Computed values

quartz (silicon dioxide) (space group No. 154), vacancy-H pair (v_O–H_i), charge 0, spin 1/2, about C1 symmetry, nucleus: O with 2 Si at 1.62 to 1.64 Å, 1.64 Å from the atom with the most spin by r²SCAN on HSE06 geometries (remark: this charge is never the stable one; in a test radical the isotropic part was over 25% off the all-electron value) → ¹⁷O isotropic hyperfine coupling constant -53.3 MHz, ¹⁷O dipolar hyperfine coupling T (A∥ = a_iso + 2T) -12.2 MHz
monoclinic hafnium dioxide, F-N pair (F_O–N_O), charge +1, spin 1/2, on the O site with 3 Hf at a mean 2.08 Å and the O site with 3 Hf at a mean 2.08 Å, about C1 symmetry, nucleus: O with 3 Hf at 2.04 to 2.14 Å, 2.87 Å from the atom with the most spin by HSE06 hybrid DFT (remark: this charge is never the stable one) → ¹⁷O isotropic hyperfine coupling constant -7.39 MHz, ¹⁷O dipolar hyperfine coupling T (A∥ = a_iso + 2T) -4.64 MHz, oxygen-17 quadrupole coupling constant (QCC) -0.71 MHz, asymmetry of the EFG tensor 0.65, Voronoi atomic spin population ρ 0.028 electrons, local s-channel spin population (PAW-sphere projection) 0.001 electrons